Computed values

| formula | space group | case | method | remark | result |
|---|---|---|---|---|---|
| SrPdCu4 | P-6m2 | -1.5% biaxial strain in the (0001) plane | BLYP | doubtful: the k-mesh, or the interpolation on it, may be too coarse | N(E) within ~0.2 eV of E$_{F}$ 0.270 states/eV per atom |
| Mo$_{2}$RuCo$_{3}$ | No. 166 | - | TM | - | N(E) within ~0.2 eV of E$_{F}$ 1.095 states/eV per atom; degree of spin polarisation around E$_{F}$ -11.78 %; maximum spin magnetic moment on a single atom 1.332 μ_B |
| LaNi$_{4}$Ag | No. 216 | lattice parameters set to LaPt$_{4}$Ag values | PBEsol | - | N(E) within ~0.2 eV of E$_{F}$ 1.264 states/eV per atom; degree of spin polarisation around E$_{F}$ -51.72 %; elastic constant C$_{11}$ 58.80 GPa; elastic constant C$_{12}$ 27.07 GPa; elastic constant C$_{44}$ -1.05 GPa; maximum spin magnetic moment on a single atom 0.382 μ_B |
| LiGe$_{2}$ | No. 166 | uniaxial [0001] strain of +3% | PBEsol | - | N(E) within ~0.2 eV of E$_{F}$ 0.349 states/eV per atom; average band velocity magnitude at E$_{F}$ 7.461 10⁵ m/s; total energy per atom referenced to zero strain 2.290 meV per atom; uniaxial stress (+ tensile, − compressive) 1.302 GPa |
| PbZn$_{4}$S$_{3}$Te$_{2}$ | No. 139 | lattice parameters set to PbCd$_{4}$S$_{3}$Te$_{2}$ values | HSE06 | - | N(E) within ~0.2 eV of E$_{F}$ 0.103 states/eV per atom |
| W$_{4}$Mo$_{3}$ | No. 139 | - | r2SCAN | doubtful | N(E) within ~0.2 eV of E$_{F}$ 0.442 states/eV per atom |
| Sc$_{4}$GaC$_{2}$Sb | No. 187 | - | HSE06 | - | N(E) within ~0.2 eV of E$_{F}$ 0.196 states/eV per atom; isotropic shear modulus μ (Hill approximation) 70.75 GPa; E$_{Hill}$ 172.6 GPa; elastic constant C$_{11}$ 208.2 GPa; elastic constant C$_{12}$ 67.06 GPa; elastic constant C$_{13}$ 39.31 GPa |
| BaMgCu$_{2}$P$_{2}$ | No. 164 | under biaxial strain of -1.5% in the (10$\bar{1}$0) plane | v2-sregTM | - | N(E) within ~0.2 eV of E$_{F}$ 0.099 states/eV per atom |
| BaHgZn$_{2}$ | No. 160 | - | HISS | - | N(E) within ~0.2 eV of E$_{F}$ 0.568 states/eV per atom; average band velocity magnitude at E$_{F}$ 5.094 10⁵ m/s |
| Ag$_{4}$In$_{2}$Sn | No. 166 | - | vdW-DF-cx | - | N(E) within ~0.2 eV of E$_{F}$ 0.336 states/eV per atom |
| Pd$_{3}$In$_{2}$ | No. 164 | - | PBEsol+SOC | - | N(E) within ~0.2 eV of E$_{F}$ 0.490 states/eV per atom |
| RuPtAl$_{2}$ | No. 123 | - | vdW-DF2 | - | N(E) within ~0.2 eV of E$_{F}$ 0.215 states/eV per atom; average band velocity magnitude at E$_{F}$ 6.469 10⁵ m/s; isotropic shear modulus μ (Hill approximation) 79.80 GPa; E$_{Hill}$ 206.9 GPa; elastic constant C$_{11}$ 275.0 GPa; elastic constant C$_{12}$ 112.0 GPa |